Simulation summary

Ca3Bi3As2PSe3 (space group #8) / HSE06 hybrid DFT / density ρ: 6.034 g/cm³ / mean nearest-neighbor separation: 2.860 Å / cell parameter a: 7.250 Å / lattice parameter b: 12.55 Å / c-axis lattice parameter: 7.446 Å / lattice angle β of the conventional cell: 108.9 degrees
HfZr3TiN5 (space group #107), S-on-N substitution (S_N) (next to 4 Hf and 2 Zr), on 1 of 25 sublattice sites / BEEF-vdW / substitution energy E_sub: 2.5 eV
Zr3O (space group #167), (10-10) surface plane, film thickness 4.8 Å / optPBE-vdW / E_vac − EF: 3.4 eV
2H-SnS2 (space group P-3m1), neutral Sn vacancy, 27-atom cell, Sn-rich / rev-vdW-DF2 / energy of formation: 5.9 eV